Within ωB97M-V//ωB97X-D3(BJ), the gas-phase dissociation GaH3(OH2)⁺ → GaH3 + H2O⁺ (remark: not checked against measurements) is found to have a reaction energy for dissociation at 0 K of 3.72 eV.
MoSF⁺ → S⁺ + MoF in the gas phase was studied in ωB97M-V//ωB97X-D3(BJ) (remark: not checked against measurements), where its reaction energy for dissociation at 0 K equals 6.40 eV.
removal of one neutral fluorine atom from gaseous SiF2ClI⁻ to leave SiFClI⁻ was studied in ωB97M-V//ωB97X-D3(BJ) (remark: not checked against measurements), where its reaction energy for dissociation at 0 K equals 4.50 eV.
the gas-phase reaction GeHF2Cl⁻ → GeHFCl + F⁻ was studied in ωB97M-V//ωB97X-D3(BJ) (remark: not checked against measurements), where its reaction energy for dissociation at 0 K equals 3.03 eV.
Within ωB97M-V//ωB97X-D3(BJ), the gas-phase dissociation [(GaH3)2]⁻ (rearranged) → GaH3⁻ + GaH3 (remark: not checked against measurements) is found to have a reaction energy for dissociation at 0 K of 1.37 eV.
Within ωB97M-V//ωB97X-D3(BJ), WO⁺ formation from gaseous WOS⁺ by neutral loss of S (remark: not checked against measurements) is found to have a reaction energy for dissociation at 0 K of 4.31 eV.
Within ωB97M-V//ωB97X-D3(BJ), SiF2(NH2)⁺ → F⁺ + SiF(NH2) in the gas phase (remark: not checked against measurements) is found to have a reaction energy for dissociation at 0 K of 14.34 eV.
Within ωB97M-V//ωB97X-D3(BJ), the gas-phase dissociation FeI2(CO)2⁺ (rearranged) → FeI2(CO)⁺ (rearranged) + CO (remark: not checked against measurements; spin-contaminated) is found to have a reaction energy for dissociation at 0 K of 0.88 eV.
Within ωB97M-V//ωB97X-D3(BJ), the gas-phase reaction NbI2⁻ → NbI + I⁻ (remark: not checked against measurements) is found to have a reaction energy for dissociation at 0 K of 2.49 eV.
Within ωB97M-V//ωB97X-D3(BJ), the gas-phase dissociation SnMe3(OH)⁻ → SnMe2(OH) + CH3⁻ (remark: not checked against measurements; the ion is at best metastable) is found to have a reaction energy for dissociation at 0 K of 2.47 eV.
Within ωB97M-V//ωB97X-D3(BJ), the gas-phase dissociation GeHMeCl2⁺ → GeHMeCl⁺ + Cl (remark: not checked against measurements) is found to have a reaction energy for dissociation at 0 K of 1.00 eV.
the gas-phase dissociation Si(allyl)(OMe)3⁺ (rearranged) → Si(OMe)3 + allyl⁺ was studied in ωB97M-V//ωB97X-D3(BJ) (remark: not checked against measurements), where its reaction energy for dissociation at 0 K equals 3.27 eV.